DFT results

Task: estimate the r2SCAN+rVV10 result for the reaction SnH3* + H* → SnH2* + H2(g) (elimination from an adsorbed fragment; the group's H leaves with the other site's H) at the two atoms of one dimer (Si-SnH3 and Si-H) on otherwise H-terminated Si(001)-(2×1) (cell area 2.36 nm²).
Answer: d$_{TS}$(H-H) for the new bond 0.79 Å, TS bond length of the scissile Sn-H bond 2.60 Å, TS bond length of the scissile Si-H bond 2.36 Å and TS imaginary frequency (lower bound) 268 1/cm